{"compound": "a 4-atom Al cluster on Cu(111)", "system": "lowest form found, unreacted with the surface", "method": "PBEsol", "remark": "the same calculation in r2SCAN+rVV10 missed its lab check; a larger cell may hold a lower, longer shape", "average adatom–adatom binding energy per atom of the cluster, isolated-adatom reference (positive = attractive) [eV]": 0.33, "energy to remove one atom from the cluster as an isolated adatom [eV]": 0.53, "E/atom above the bulk metal [eV]": 0.09, "energy released per atom on forming the adsorbed cluster from free gas-phase atoms (positive if exothermic) [eV]": 3.72, "fragmentation energy into adsorbed clusters of 2 and 2 atoms [eV]": 0.71}
{"compound": "ordered Sc0.125Al0.875N", "space_group": "Cm, no. 8", "system": "Ru in an interstitial position (Ru_i), an ordered alloy, in the growth that favours it most, with chemical potentials relative to the elements of 0 eV for Ru", "method": "r2SCAN with HSE06 band edges", "remark": "a lower state may be missing; an unsure finite-size correction; not checked against measurements", "formation energy E_f of the defect with charge +4 for a Fermi level at the top of the valence band [eV]": -0.24, "formation energy E_f of the defect with charge +3 for a Fermi level at the top of the valence band [eV]": -0.34, "formation energy E_f of the defect with charge +2 for a Fermi level at the top of the valence band [eV]": 0.87, "formation energy with the Fermi level at midgap [eV]": 6.21}
{"compound": "gas-phase reaction Ge(GeH3)Cl3 → GeCl3 + GeH3", "method": "ωB97M-V//PBE0-D3(BJ)", "BDE at 298 K [kJ mol⁻¹]": 272.3, "Gibbs free energy of reaction at 298 K and 1 bar [kJ mol⁻¹]": 223, "Gibbs free energy of reaction at 500 K and 1 bar [kJ mol⁻¹]": 187, "Gibbs free energy of reaction at 700 K and 1 bar [kJ mol⁻¹]": 153}
{"compound": "NH2/NH-terminated β-Si3N4(0001) (6.0 NH2/nm², 6.0 NH/nm²)", "system": "etch step (*N)2(*NH)Si(OCH3) + HF(g) + H2O(g) → (*N)2(*NH)SiF + CH3OH(g) + H2O(g) (HF replacing OCH3, with H2O as the proton's relay), 1.50 nm² cell", "method": "r2SCAN+rVV10", "remark": "so low a frequency is only rough", "ν_imag(TS) (lower bound) [cm^-1]": 127}
{"compound": "elementary step NH2N* → NHN* + H* at the N/Ti-terminated (100) surface of TiN", "method": "harmonic transition-state theory on optB88-vdW//rev-vdW-DF2", "remark": "the same calculation in rev-vdW-DF2 missed its lab check on barriers", "log10(kf/s⁻¹) at 200 °C": 3.1, "log10(kf/s⁻¹) at 300 °C": 4.7, "log10(kf/s⁻¹) at 400 °C": 5.9, "log10 of the reverse rate coefficient in s⁻¹ per surface site at 300 °C, for unit coverages of the reacting species": 4.9}
{"compound": "gas-phase reaction Si(iPr)(NMe2)3 → Si(NMe2)3 + iPr", "method": "a collision-limit estimate on ωB97M-V//PBE0-D3(BJ)", "remark": "not checked against measurements", "log10 k∞ (s⁻¹), upper bound, 200 °C": -18.5, "log10 k∞ (s⁻¹), upper bound, 300 °C": -11.6, "log10 k∞ (s⁻¹), upper bound, 400 °C": -6.7}
{"compound": "O–Os pair (neutral atoms, isolated)", "system": "lowest electronic state found, relative to the separate atoms", "method": "scalar-relativistic MP2", "remark": "not checked against measurements", "interaction energy ΔE_int at 0.2 Å [eV]": 9483.3, "interaction energy ΔE_int at 0.3 Å [eV]": 3777.1, "interaction energy ΔE_int at 0.35 Å [eV]": 2514.5, "interaction energy ΔE_int at 0.4 Å [eV]": 1731.5, "interaction energy ΔE_int at 0.45 Å [eV]": 1230.2, "interaction energy ΔE_int at 0.5 Å [eV]": 893.6}
{"compound": "3C-carborundum", "space_group": "F-43m, no. 216", "system": "Li replacing C (Li_C), charge +3, Li relaxed off the site, like an interstitial beside a vacancy, no free-carrier scattering, 1e20 defects/cm³", "method": "HSE06 (partly with r2SCAN force constants) + T-matrix and Boltzmann transport", "remark": "the same calculation in r2SCAN missed its lab check on dopants that give free carriers; may not be converged in the phonon mesh; from a small supercell, whose images affect the defect strongly", "lattice thermal conductivity at room temperature with defect scattering from the mass difference only [W/m·K]": 533}
{"compound": "Cl diffusion in bulk bcc Mo", "method": "PBEsol", "remark": "the same calculation in r2SCAN missed its lab check", "energy of substitutional Cl relative to the lowest-energy Cl configuration there [eV]": 0.00, "Cl interstitial(cy) energy relative to the Cl ground-state configuration there [eV]": 3.10}
{"compound": "gas-phase negative ion formation via e⁻ + LaCl3 → LaCl2⁻ + Cl", "method": "ωB97M-V//ωB97X-D3(BJ)", "remark": "not checked against measurements", "thermochemical onset at 0 K [eV]": 4.11}
{"compound": "the reaction SiH4* → SiH3* + H* on Si-terminated C54-TiSi2(111) precovered with 17.6 Ti per nm²", "system": "1.36 nm² cell", "method": "rev-vdW-DF2", "remark": "this method missed its lab check on clean surfaces' barriers; the program warned about an electronic state; an adsorbed state may be short-lived; the saddle is mainly another motion than the bond's breaking", "transition-state energy relative to the separately adsorbed products [eV]": 2.55}
{"compound": "diffusion of the Al vacancy along the coincidence interface of RuAl(110) with Ti(0001)", "system": "matched at 10:18 surface cells, rotated by 5.3°, Ti strained by -2.2% and -4.2%", "method": "RPBE", "remark": "the same calculation in r2SCAN missed its lab check; an idealized interface; metastable, as the host can rebuild around the defect", "migration barrier along [001] [eV]": 2.42, "migration barrier along [1-10] [eV]": 2.42}
{"compound": "gallium(III) arsenide", "system": "P replacing As (P_As), neutral, 1e20 defects/cm³", "method": "r2SCAN + T-matrix and Boltzmann transport", "remark": "this method missed its lab check", "lattice thermal conductivity at room temperature with a boundary scattering length of 20 nm [W/m·K]": 6.69, "lattice thermal conductivity at room temperature with a boundary scattering length of 100 nm [W/m·K]": 14.6, "lattice thermal conductivity at room temperature with a boundary scattering length of 1000 nm [W/m·K]": 27.1}
{"compound": "P substituting for Ni at the Σ3 (112)[1-10] symmetric tilt grain boundary in CsCl-type NiAl", "system": "1.24 solute atoms per nm²", "method": "PBEsol", "remark": "not checked against measurements", "segregation energy relative to the equivalent site in bulk NiAl (negative if bound), most stable site [eV]": -0.76}
{"compound": "bare (010) surface of NiSi (space group Pnma, b < a and b < c)", "system": "surface Ni atom (bonded to 4 Si, and to Xe of the adsorbate; 0.1 Å above the adsorbate-free surface's top heavy atom) beside reacted XeF2 (split into Xe (on Ni) and 2 × F (on Si)), coverage 0.89 per nm²", "method": "r2SCAN ΔSCF on r2SCAN+rVV10 geometries", "remark": "its lab check passed, but had no case like this; the thin slab distorts; the surface is metastable, as it has a lower form; other products may be lower", "Ni 2p3/2 binding energy shift relative to the substrate peak [eV]": -0.87, "initial-state contribution to the substrate-referenced nickel 2p3/2 binding-energy shift [eV]": -0.92, "final-state term of ΔEB(Ni 2p3/2) relative to the substrate peak [eV]": 0.05}
{"compound": "the gas-phase reaction AsH2(nPr) → AsH2 + nPr", "method": "a collision-limit estimate on ωB97M(2)//PBE0-D3(BJ)", "remark": "not checked against measurements", "log10 k∞ (s⁻¹), upper bound, 200 °C": -9.9, "log10 k∞ (s⁻¹), upper bound, 300 °C": -4.8, "log10 k∞ (s⁻¹), upper bound, 400 °C": -1.3}
{"compound": "clean Cu(111) surface versus an a-SiO2 surface with 4.1 OH groups per nm²", "system": "initial uptake of bis(cyclopentadienyl)cobalt after the inhibitor aniline (100 Pa; a full layer wherever it stays), precursor at 10 Pa", "method": "transition-state theory on r2SCAN+rVV10 (no better than guessing on published processes)", "remark": "this method missed its lab check on sticking probabilities; first steps on ideal surfaces, not a film's selectivity; one patch of a glass that a learned potential made; the slab has a lower form; this approach missed its lab check on selectivity; uptake on Cu(111) is rough", "log10 of the ratio of the uptake rate on Cu(111) to that on SiO2 at 150 °C": -28.6, "log10 of the ratio of the uptake rate on Cu(111) to that on SiO2 at 250 °C": -23.6, "log10 of the ratio of the uptake rate on Cu(111) to that on SiO2 at 350 °C": 1.2}
{"compound": "reaction CH2* → CH* + H* on Al3Ti(110)", "method": "non-spin-polarized r2SCAN+rVV10//rev-vdW-DF2", "remark": "the same calculation in rev-vdW-DF2 missed its lab check; these minima needn't be the lowest", "activation barrier of the forward step, referenced to the local minimum just before the saddle point [eV]": 0.684, "ETS − E(local minimum just after the TS) [eV]": 0.307}
{"compound": "thermal ALD of RhSi on Si-terminated MnP-type RhSi(011) (axes b < a < c) from RhCp(CO)2, then SiHCl3, then H2", "system": "doses: 10 Pa for 2 s then 100 Pa for 10 s then 100 Pa for 10 s, with 5 s purges", "method": "a mean-field microkinetic model on rev-vdW-DF2 (worse than guessing on published processes)", "remark": "this model missed its lab check; the model has no sink for the precursor's carbon, so any that stays limits growth; some by-products' volatility is assumed; rests on which adsorbates are assumed to crowd each other; the precursor may go on decomposing, so the real window may end far lower; the film may be impure", "T_low of the atomic layer deposition window, scanned from 50 to 400 °C [°C]": 275}
{"compound": "the gas-phase dissociation Rh(thd)(CO)⁺ → Rh(CO)⁺ + thd", "system": "thd: 2,2,6,6-tetramethyl-3,5-heptanedionato", "method": "ωB97M-V//ωB97X-D3(BJ)", "remark": "not checked against measurements", "energy change on dissociation at 0 K [eV]": 3.78}
{"compound": "atomic H coadsorbed with a pre-existing F adlayer (13.0 atoms nm⁻²) on Al-terminated RuAl(100)", "system": "1.07 nm² cell", "method": "rev-vdW-DF2", "remark": "the surface itself rearranges", "nearest surface Ru distance from adsorbate H [Å]": 1.63}
{"compound": "reaction of CH3C(O)OOH with SiH(OH)2(SiH3) in water to give CH3COOH and SiH(OH)2(OSiH3)", "system": "undissociated molecules at 1 mol/L in pure water, no explicit solvent", "method": "DLPNO-CCSD(T)/CBS//B3LYP-D4 plus ωB97M-V/SMD solvation", "remark": "checked against only a few measurements", "change in Gibbs energy on reaction at 25 °C [kJ mol⁻¹]": -560.0}
{"compound": "gaseous Ir(allyl)(CO)2", "system": "name: (allyl)dicarbonyliridium", "method": "B2GP-PLYP-D3(BJ)//ωB97X-D3(BJ)", "remark": "not checked against measurements", "IP_vert [eV]": 8.37, "ionization energy (adiabatic) [eV]": 8.26, "vertical electron affinity [eV]": 0.28, "adiabatic electron affinity (EA_a) [eV]": 0.61, "vertical detachment energy (VDE) of the anion [eV]": 0.83}
{"compound": "CH3NH* → CH3* + NH* on Co/Si-terminated CoSi2(110)", "method": "r2SCAN+rVV10//rev-vdW-DF2", "remark": "the same calculation in rev-vdW-DF2 missed its lab check", "forward barrier Ea,fwd, referenced to the adsorbed reactant [eV]": 2.23}
{"compound": "Br-terminated Si(111) (one Br per surface Si atom)", "system": "etch step (*Si)3SiBr + H2O(g) → (*Si)2SiBr(OH) + *SiH (H2O breaking the Si-Si back bond), 1.15 nm² cell", "method": "HSE06-D3(BJ)//r2SCAN+rVV10 with a CCSD(T) cluster correction", "remark": "r2SCAN+rVV10 missed its lab check on barriers; a higher saddle may lie on the way", "intrinsic activation barrier (referenced to the adsorbed reactants) [eV]": 2.98, "transition state energy ETS referenced to the free reactants [eV]": 2.92, "reverse activation barrier [eV]": 2.09, "overall forward barrier (maximum energy rise between any two states in reaction order) [eV]": 2.98}
{"compound": "amorphous mixed oxide of indium, gallium and zinc in the atomic proportions 5:1:6", "system": "O atom (bonded to 2 In and 2 Zn; 2.82 Å from the defect) at interstitial H (charge -1; as H on metal; nearest metals Zn at 1.7 Å, Zn at 1.7 Å, Zn at 1.8 Å, In at 2.9 Å and Zn at 3.3 Å)", "method": "LAK on r2SCAN geometries", "remark": "such values missed their lab check; a learned potential made the glass; usually not the lowest form at this charge; includes a lasting rearrangement of the glass", "C_Q(¹⁷O) [MHz]": -0.90}
{"compound": "gas-phase reaction Ti(tBu)Cl3 → TiHCl3 + Me2C=CH2", "method": "CCSD(T)//PBE0-D3(BJ)", "remark": "not checked against measurements", "molar enthalpy of reaction, Δ_rH_m, at 298 K [kJ mol⁻¹]": 140.8}
{"compound": "zinc(II) oxide", "system": "Ga replacing Zn paired with a Zn monovacancy (Ga_Zn–V_Zn), charge 0, spin 1/2, about C1 symmetry, nucleus: Zn with 4 O at 1.93 to 2.00 Å, 2.0 Å from the atom with the most spin", "method": "HSE06", "remark": "the isotropic part lacks core polarization", "⁶⁷Zn Fermi contact parameter a [MHz]": -18.6, "⁶⁷Zn anisotropic hyperfine constant b (A∥ = a + 2b) [MHz]": -1.74}
{"compound": "Mg–Te pair (neutral atoms, isolated)", "system": "lowest electronic state found, classical scattering by the repulsive part of the potential, Mg striking Te at rest, by laboratory energy", "method": "scalar-relativistic r2SCAN", "remark": "not checked against measurements", "nuclear contribution to the stopping cross section at 119 eV [eV Å²]": 122, "nuclear contribution to the stopping cross section at 357 eV [eV Å²]": 220, "nuclear contribution to the stopping cross section at 1190 eV [eV Å²]": 371}
{"compound": "Mg_i in amorphous TiSi", "system": "relaxed from the largest voids, mean over sites", "method": "PBEsol on r2SCAN geometries", "remark": "not checked against measurements; a learned potential made the glass", "solution energy with bulk magnesium as the reference state [eV]": 1.15}
{"compound": "gaseous Al(EtCp)I2", "method": "PBE0-D3(BJ)", "shortest center-to-ligand Al-C bond length [Å]": 2.200, "longest Al-C bond length from the central atom to a ligand [Å]": 2.239, "d(Al-I), central atom to ligand [Å]": 2.517, "intrinsic atomic orbital charge of the central Al atom [e]": 0.76, "Bader charge on the central Al [e]": 2.27}
{"compound": "a-InGaZnO4 cooled at a rate of 3 × 10¹² K/s", "system": "Ga atom (bonded to 4 O; 3.50 Å from the defect) at an O vacancy (charge 0; the missing O was bonded to 1 In, 1 Ga and 1 Zn; nearest metals Ga at 1.5 Å, Zn at 1.8 Å, In at 1.8 Å, In at 3.4 Å and Zn at 3.4 Å)", "method": "HSE06 on r2SCAN geometries", "remark": "such values missed their lab check; a learned potential made the glass", "C_Q(⁷¹Ga) [MHz]": 15.9}